DFT results

At the B2GP-PLYP-D3(BJ)//ωB97X-D3(BJ) level, WSF4 → WSF3 + F (gas phase) (remark: not checked against measurements) shows a D_0 of 5.48 eV.
At the r2SCAN-D4//ωB97X-D3(BJ) level, the gas-phase dissociation BMe(PH3) → BMe + PH3 (remark: not checked against measurements; a ground state's spin is unsure) shows a D_0 of 0.83 eV.
According to PBE0-D3(BJ)//ωB97X-D3(BJ), the gas-phase dissociation RuMeF3 → RuF3 + CH3 (remark: not checked against measurements; a ground state's spin is unsure) has a D_0 of 2.04 eV.
At the B2GP-PLYP-D3(BJ)//ωB97X-D3(BJ) level, the gas-phase dissociation ReMe → Re + CH3 (remark: not checked against measurements) shows a D_0 of 2.06 eV.
At the r2SCAN-D4//ωB97X-D3(BJ) level, the gas-phase dissociation W(NH2)2 → W(NH2) + NH2 (remark: not checked against measurements; a ground state's spin is unsure) shows a D_0 of 4.20 eV.
At the PBE0-D3(BJ)//ωB97X-D3(BJ) level, the gas-phase dissociation Rh(OMe)3 → Rh(OMe)2 + OCH3 (remark: not checked against measurements) shows a D_0 of 2.09 eV.
At the CCSD(T)//ωB97X-D3(BJ) level, SOCl2 → SOCl + Cl (gas phase) (remark: not checked against measurements) shows a D_0 of 2.14 eV.
According to B2GP-PLYP-D3(BJ)//ωB97X-D3(BJ), ZrF2Cl → ZrF2 + Cl (gas phase) (remark: not checked against measurements; a ground state's spin is unsure) has a D_0 of 5.40 eV.
According to r2SCAN-D4//ωB97X-D3(BJ), the gas-phase dissociation CdF2 → CdF + F (remark: not checked against measurements) has a D_0 of 4.41 eV.
At the B2GP-PLYP-D3(BJ)//ωB97X-D3(BJ) level, the gas-phase dissociation Ta(NtBu)(NH2)2 → Ta(NH2)2 + NtBu (remark: not checked against measurements) shows a D_0 of 6.27 eV.
According to CCSD(T)//ωB97X-D3(BJ), the gas-phase dissociation AlH2(PH3) → AlH2 + PH3 (remark: not checked against measurements) has a D_0 of 0.56 eV.
According to r2SCAN-D4//ωB97X-D3(BJ), the gas-phase dissociation NHMe → CH3 + NH (parent molecule: methylaminyl radical) (remark: not checked against measurements) has a D_0 of 3.22 eV.